Calculated properties

Within r2SCAN meta-GGA, ZnZrO3 (C2/m) is found to have a net magnetization of 0.00 Bohr magnetons per atom.
Within r2SCAN meta-GGA, ZrMoO5 (C2/c) is found to have a net magnetization of 0.00 Bohr magnetons per atom.
Within r2SCAN meta-GGA, MnAlO3(OH) (Pm) is found to have a net magnetization of 0.00 Bohr magnetons per atom.
Within HSE06 hybrid DFT, RuV2O5 (C2/c) is found to have a net magnetization of 0.25 Bohr magnetons per atom.